DFT results

compound	space group	system	method	remark	result
cubic Nb<sub>6</sub>BiSb	Pm-3, cubic	-1.5% biaxial strain in the (001) plane, other dimensions held	GGA-PBE	doubtful	density of electronic states g(E) within roughly 0.2 eV on either side of the Fermi level 0.436 states/eV per atom
tetragonal Ti<sub>6</sub>InAlC<sub>2</sub>	P4/mmm, tetragonal	+6.75% shear strain between [001] and [100]	GGA-PBEsol	-	density of electronic states g(E) within roughly 0.2 eV on either side of the Fermi level 0.658 states/eV per atom; E<sub>strain</sub> 18.62 meV/atom; stress in shear 5.968 GPa
B1 vanadium carbide	-	-	optB88-vdW	-	density of electronic states g(E) within roughly 0.2 eV on either side of the Fermi level 0.587 states/eV per atom; ⟨v<sub>F</sub>⟩ 4.497 10⁵ m/s
orthorhombic LaGaTe<sub>2</sub>H<sub>2</sub>	Pmm2, orthorhombic	-	GGA-PBE	-	density of electronic states g(E) within roughly 0.2 eV on either side of the Fermi level 0.221 states/eV per atom
TaSnS<sub>4</sub>	-	atomically thin sheet	GGA-PBE	doubtful	density of electronic states g(E) within roughly 0.2 eV on either side of the Fermi level 0.215 states/eV per atom
WSnSe4	P-6m2	+2.4% biaxial strain in the (0001) plane, other dimensions held	LAK	-	density of electronic states g(E) within roughly 0.2 eV on either side of the Fermi level 0.140 states/eV per atom
monoclinic Fe<sub>5</sub>Pt<sub>2</sub>Ni<sub>3</sub>	P2/m, monoclinic	-	GGA-PBE	-	density of electronic states g(E) within roughly 0.2 eV on either side of the Fermi level 0.629 states/eV per atom; spin polarisation in the vicinity of the Fermi level -37.91 %; maximum spin magnetic moment on a single atom 2.676 μB
Au3CuSn4	P-3m1	+0.8% uniaxial strain along [1-100]	GGA-PBEsol	-	density of electronic states g(E) within roughly 0.2 eV on either side of the Fermi level 0.347 states/eV per atom; E<sub>strain</sub> 0.196 meV/atom; tension-positive uniaxial stress 0.380 GPa